Task: estimate the ωB97M-V//ωB97X-D3(BJ) result for the gas-phase dissociation RhCp(C2H4)2⁺ → RhCp(C2H4)⁺ + C2H4 (remark: not checked against measurements).
Answer: energy of dissociation at 0 K 1.40 eV

Q: What does LAK on r²SCAN geometries give for an O atom (bonded to 1 Ga and 2 Zn; 3.69 Å from the defect) at an O vacancy (charge 0; the missing O was bonded to 2 Ga and 2 Zn; nearest metals Ga at 1.2 Å, Zn at 1.8 Å, Zn at 1.9 Å, Ga at 2.6 Å and Ga at 2.9 Å) in low-density amorphous structure of InGaZnO₄ at 5.53 grams per cubic centimetre (remark: such values missed their lab check; a learned potential made the glass)?
A: The ¹⁷O QCC (C_Q) is 4.77 MHz.